First-principles data

Task: estimate the DFT-HSE06 result for GdGa3O6 (space group R3, #146).
Answer: effective mass of electrons 0.30 m0

Q: What does DFT-PBEsol give for SnSi7C8 (space group P-4m2)?
A: The effective mass of electrons is 0.35 m0.

Task: estimate the MGGAC result for HfSn3S3Se5 (space group P3m1, #156).
Answer: effective mass of electrons 0.54 m0

Task: estimate the DFT-PBEsol result for NaBaAgSnTeS3 (space group P1, #1).
Answer: effective mass of electrons 0.27 m0

Q: What does TASK give for Cd4ZnTe5 (space group I-4m2, #119)?
A: The effective mass of electrons is 0.13 m0.

Q: What does DFT-PBEsol give for CdSiF6 (space group R-3, #148)?
A: The effective mass of electrons is 0.59 m0.

Q: What does DFT-r2SCAN give for In2HfO5 (space group Cmcm)?
A: The effective mass of electrons is 0.34 m0.

Q: What does DFT-HSE06 give for Cu2SiS2Se (space group Imm2)?
A: The effective mass of electrons is 0.34 m0.

Q: What does MS-B86bl give for Na6OPo2 (space group P-3m1, #164)?
A: The effective mass of electrons is 0.14 m0.

Task: estimate the mBJ result for MgNiO2 (space group Pmmm).
Answer: effective mass of electrons 1.49 m0

Q: What does vdW-DF2 give for KNaSbH (space group P3m1, #156)?
A: The effective mass of electrons is 0.19 m0.

Q: What does SG4 give for Rb2BaSnI6 (space group R3, #146)?
A: The effective mass of electrons is 0.68 m0.

Q: What does DFT-r2SCAN give for MgCd2HgS2Se2 (space group Pm)?
A: The effective mass of electrons is 0.13 m0.

Task: estimate the DFT-r2SCAN result for Cu3TaS3Te (space group R3m).
Answer: effective mass of electrons 1.16 m0

Q: What does r2SCAN+D3(BJ)-ATM give for LaLi2InO4 (space group P-3m1)?
A: The effective mass of electrons is 0.40 m0.

Task: estimate the LMBJ result for YAlO2S (space group P4mm, #99).
Answer: effective mass of electrons 0.56 m0